Calculated properties

With DFT (r2SCAN), we obtain for In5AgMg6 [Cmmm, no. 65] a permittivity at 633 nm (ε1) of -24 and a permittivity at 633 nm (ε2) of 28.
With DFT (r2SCAN), we obtain for ordered Mg2.5Zn2.5Rh [C2/m, no. 12] a permittivity at 633 nm (ε1) of -3.8 and a permittivity at 633 nm (ε2) of 27.
Calculations on PdCa3N [Pm-3m, no. 221] with DFT (r2SCAN) yield a permittivity at 633 nm (ε1) of 9.7 and a permittivity at 633 nm (ε2) of 10.
Calculations on LaRuSbO [P4/nmm] with DFT (r2SCAN) yield a permittivity at 633 nm (ε1) of 1.6 and a permittivity at 633 nm (ε2) of 19.
Calculations on Au2Cu5Pd5 [C2/m, no. 12] with DFT (r2SCAN) yield a permittivity at 633 nm (ε1) of -8.8 and a permittivity at 633 nm (ε2) of 17.
With DFT (r2SCAN), we obtain for Ag2PdMg3 [P4/mmm, no. 123] a permittivity at 633 nm (ε1) of -12 and a permittivity at 633 nm (ε2) of 7.6.
Calculations on Al3Nb3Ti2 [Pmmm, no. 47] with DFT (r2SCAN) yield a permittivity at 633 nm (ε1) of -3.2 and a permittivity at 633 nm (ε2) of 21.
With DFT (r2SCAN), we obtain for AlPt12Mg3 [P4/mmm, no. 123] a permittivity at 633 nm (ε1) of -0.92 and a permittivity at 633 nm (ε2) of 28.
Calculations on Sn6Fe6Zr [P6/mmm, no. 191] with DFT (r2SCAN) yield a permittivity at 633 nm (ε1) of 7.4 and a permittivity at 633 nm (ε2) of 26.
Calculations on MnP-type PtGe [Pnma, no. 62] with DFT (r2SCAN) yield a permittivity at 633 nm (ε1) of 7.7 and a permittivity at 633 nm (ε2) of 18.
Calculations on NiSn4 [P4/mmm] with DFT (r2SCAN) yield a permittivity at 633 nm (ε1) of -20 and a permittivity at 633 nm (ε2) of 24.
With DFT (r2SCAN), we obtain for Sc6C2PS3 [C2/m, no. 12] a permittivity at 633 nm (ε1) of 15 and a permittivity at 633 nm (ε2) of 6.1.